r²SCAN predicts that Se$_\text{O}$ (3-fold site) in RbH$_{3}$O$_{2}$ in Cc, monoclinic (1 out of 12) has a substitution energy of 2.27 eV.
r²SCAN+D3(BJ) gives C$_\text{N}$ (next to 3 Mg, 2 Ta and 1 Ti) in Mg$_{4}$Ta$_{3}$TiN$_{8}$ in R-3m, rhombohedral (1 out of 16) a substitution energy of 2.20 eV.
optB88-vdW predicts that Pt substituting for Au (next to 11 Au and 1 Ti) in TiAu8 in I4/mmm (1 in 24) (remark: doubtful: it includes the strain energy of another functional's geometry) has a substitution energy of -0.22 eV.
PBEsol gives B substituting for O in cubic BaFeO3 in Pm-3m (1 in 24) (remark: doubtful) a substitution energy of -0.12 eV.
SG4 gives Y substituting for Sc in rock-salt ScS in Fm-3m (1 in 27) (remark: doubtful: it includes the strain energy of another functional's geometry) a substitution energy of -0.11 eV.
rMS-RPBEl gives gold-site vanadium in A15 Ta$_{3}$Au (1 out of 8) (remark: doubtful: it includes the strain energy of another functional's geometry) a substitution energy of -0.54 eV.
rMS-RPBEl gives Be$_\text{Si}$ in Hf$_{2}$Si (dihafnium silicide) in I4/mcm, tetragonal (1 out of 8) a substitution energy of 1.99 eV.
MS1 predicts that Ag substituting for K in Fr2KFeF6 in Fm-3m (1 in 4) (remark: doubtful: it includes the strain energy of another functional's geometry) has a substitution energy of 4.15 eV.